An O atom (bonded to 1 In and 2 Ga; 2.74 Å from the defect) at an O vacancy holding two H (charge 0; as two H on metals; the missing O was bonded to 2 In and 1 Ga; nearest metals Ga at 1.8 Å, In at 2.3 Å, In at 2.4 Å, Ga at 3.2 Å and Ga at 3.4 Å) in amorphous InGaZnO4 of low density (5.24 g/cm³) was studied in DFT (r2SCAN) (remark: such values missed their lab check; a learned potential made the glass), where its C_Q(¹⁷O) equals 4.77 MHz and its quadrupolar asymmetry equals 0.28.
Within LAK on r2SCAN geometries, an O atom (bonded to 2 In and 1 Zn; 3.33 Å from the defect) at an O vacancy (charge +2; the missing O was bonded to 1 In, 2 Ga and 1 Zn; nearest metals Zn at 2.0 Å, In at 2.1 Å, Ga at 2.2 Å, Ga at 2.3 Å and In at 3.7 Å) in amorphous mixed oxide of indium, gallium and zinc in the atomic proportions 3:1:2 (remark: such values missed their lab check; a learned potential made the glass; includes a lasting rearrangement of the glass) is found to have a C_Q(¹⁷O) of 5.23 MHz.
Within DFT (r2SCAN), an O atom (bonded to 2 In and 1 Zn; 3.50 Å from the defect) at interstitial H (charge -1; as H on metal; nearest metals In at 1.7 Å, In at 2.4 Å, In at 3.1 Å, Zn at 3.3 Å and Zn at 3.6 Å) in amorphous In-Ga-Zn oxide (In:Ga:Zn = 4:2:3) (remark: such values missed their lab check; a learned potential made the glass; usually not the lowest form at this charge; the sign means little, as η is near 1) is found to have a C_Q(¹⁷O) of -3.28 MHz and a quadrupolar asymmetry of 0.95.
Within HSE06 on r2SCAN geometries, an O atom (bonded to 2 Ga and 1 Zn; 3.72 Å from the defect) at interstitial H (charge -1; as a hydroxyl; nearest metals Ga at 2.4 Å, Zn at 2.6 Å, In at 3.0 Å, Ga at 3.1 Å and Zn at 3.3 Å) in amorphous mixed oxide of indium, gallium and zinc in the atomic proportions 1:3:2 (remark: such values missed their lab check; a learned potential made the glass; metals trap two of the electrons, and in HSE06 such forms are almost never as stable as charge +1; includes a lasting rearrangement of the glass) is found to have a C_Q(¹⁷O) of 4.30 MHz.
Within HSE06 on r2SCAN geometries, an O atom (bonded to 2 In and 2 Zn; 3.52 Å from the defect) at an O vacancy (charge +2; the missing O was bonded to 1 In, 1 Ga and 2 Zn; nearest metals Zn at 1.9 Å, In at 2.4 Å, Zn at 2.8 Å, Ga at 2.8 Å and Ga at 3.6 Å) in amorphous mixed oxide of indium, gallium and zinc in the atomic proportions 2:1:1 (remark: such values missed their lab check; a learned potential made the glass; includes a lasting rearrangement of the glass) is found to have a C_Q(¹⁷O) of 1.71 MHz.
Within HSE06 on r2SCAN geometries, an O atom (bonded to 3 In and 1 Ga; 3.51 Å from the defect) at an O vacancy holding two H (charge 0; as two H on metals; the missing O was bonded to 3 In and 1 Zn; nearest metals In at 2.1 Å, In at 2.2 Å, Zn at 2.3 Å, In at 3.1 Å and In at 3.2 Å) in amorphous mixed oxide of indium, gallium and zinc in the atomic proportions 10:1:1 (remark: such values missed their lab check; a learned potential made the glass) is found to have a C_Q(¹⁷O) of -2.12 MHz.